Computed values

## TaW3 (space group Immm, No. 71)
RPBE results
remark: −2.10 eV and −1.96 eV on other faces
adsorption energy of O by RPBE: -1.72 eV

## BiHf (space group P4/nmm, No. 129), (001) facet
RPBE results
adsorption energy of O by RPBE: 0.16 eV

## C5ScTa5 (space group C2/m, No. 12), (010) facet
RPBE results
adsorption energy of O by RPBE: -1.238 eV

## MgPd2Tb2 (space group P4/mbm, No. 127), (001) facet, slab: large
RPBE results
adsorption energy of O by RPBE: -2.87 eV
adsorption energy of CO by RPBE: -2.31 eV
adsorption energy of O less that of CO by RPBE: -0.559 eV

## Al2CaSi2 (space group I4/mmm, No. 139)
RPBE results
remark: −1.26 eV on another face
adsorption energy of O by RPBE: -1.884 eV

## BaPtP (space group P213), (110) surface
RPBE results
adsorption energy of O by RPBE: -0.49 eV
adsorption energy of C by RPBE: 3.02 eV
adsorption energy of C less that of O by RPBE: 3.512 eV

## ScTi4N5 (space group Immm)
RPBE results
adsorption energy of O by RPBE: -0.469 eV

## pyrochlore thallium iridate, (111) facet
RPBE results
adsorption energy of O by RPBE: 1.61 eV
adsorption energy of Cl by RPBE: -0.66 eV
adsorption energy of O less that of Cl by RPBE: 2.27 eV

## B4Mo3Nb (space group Amm2, No. 38), (211) facet
RPBE results
adsorption energy of O by RPBE: -1.14 eV
adsorption energy of C by RPBE: 1.31 eV
adsorption energy of C less that of O by RPBE: 2.45 eV

## CoFe8 (space group I4/mmm, No. 139), (110) facet, slab: large
RPBE results
adsorption energy of O by RPBE: -0.69 eV

## CoGdSi (space group P4/nmm, No. 129), (001) facet
RPBE results
adsorption energy of O by RPBE: -1.516 eV

## Cu3Ga2Mn3 (space group R3m, No. 160), (11-20) facet, slab: large
RPBE results
adsorption energy of O by RPBE: -0.74 eV

## O3TiV (space group R3c, No. 161), (11-20) facet
RPBE results
adsorption energy of O by RPBE: -1.10 eV
adsorption energy of CO by RPBE: -0.91 eV
adsorption energy of O less that of CO by RPBE: -0.19 eV

## C2N2NbZr3 (space group R-3m, No. 166), (01-18) facet
RPBE results
adsorption energy of O by RPBE: -0.653 eV

## L11 CuPt (space group R-3m, No. 166), (01-12) facet
RPBE results
adsorption energy of O by RPBE: 1.21 eV

## CuPt-ordered GaAlAs2 (space group R3m), (11-20) surface
RPBE results
adsorption energy of O by RPBE: 0.27 eV

## MoSi2-type Hf2Cu (space group I4/mmm), (110) surface
RPBE results
adsorption energy of O by RPBE: -2.79 eV

## HfN5Y4 (space group I4, No. 79)
RPBE results
adsorption energy of O by RPBE: -0.376 eV

## Y3Pd2Ag3 (space group Cmcm), slab: large
RPBE results
adsorption energy of O by RPBE: -2.427 eV

## YTa3C4 (space group Cmmm), (201) surface
RPBE results
adsorption energy of O by RPBE: 0.04 eV
adsorption energy of H2O by RPBE: -0.50 eV
adsorption energy of O less that of H2O by RPBE: 0.53 eV

## Rh6CuIn5 (space group Cmmm), (010) surface
RPBE results
adsorption energy of O by RPBE: 1.248 eV
adsorption energy of OOH by RPBE: 3.70 eV
adsorption energy of O less that of OOH by RPBE: -2.46 eV

## hexagonal rhodium monoboride, (10-12) facet
RPBE results
adsorption energy of O by RPBE: -0.60 eV
adsorption energy of CO by RPBE: -1.21 eV
adsorption energy of O less that of CO by RPBE: 0.61 eV

## AlTaZn (space group Amm2, No. 38), (100) facet
RPBE results
adsorption energy of O by RPBE: -1.42 eV
adsorption energy of CO by RPBE: -1.54 eV
adsorption energy of O less that of CO by RPBE: 0.12 eV

## Ge2Rh2Y (space group I4/mmm, No. 139), (103) facet, slab: large
RPBE results
adsorption energy of O by RPBE: -1.037 eV

## 1T-palladium diselenide (space group P-3m1, No. 164), (0001) facet
RPBE results
adsorption energy of O by RPBE: 2.288 eV
adsorption energy of OOH by RPBE: 4.81 eV
adsorption energy of O less that of OOH by RPBE: -2.52 eV

## Fe17Ni12 (space group I-43m, No. 217), (110) facet, slab: large
RPBE results
adsorption energy of O by RPBE: -0.595 eV

## Al3Hf2Ni (space group R-3m, No. 166)
RPBE results
remark: −2.22 eV on another face
adsorption energy of O by RPBE: -2.62 eV

## Gd3Ni6Sn2 (space group Im-3m), (110) surface
RPBE results
adsorption energy of O by RPBE: -2.489 eV

## LaNi (space group Cmcm, No. 63), (111) facet, slab: large
RPBE results
adsorption energy of O by RPBE: -2.31 eV

## CuAl2-type iron digermanide, (110) facet
RPBE results
adsorption energy of O by RPBE: 0.26 eV
adsorption energy of C by RPBE: 2.55 eV
adsorption energy of C less that of O by RPBE: 2.29 eV

## η′-Cu6Sn5, (112) facet
RPBE results
adsorption energy of O by RPBE: 0.93 eV
adsorption energy of CO by RPBE: -0.46 eV
adsorption energy of O less that of CO by RPBE: 1.40 eV

## Cu3TaTe4 (space group P-43m), (100) surface
RPBE results
adsorption energy of O by RPBE: 1.18 eV
adsorption energy of CO by RPBE: -1.16 eV
adsorption energy of O less that of CO by RPBE: 2.34 eV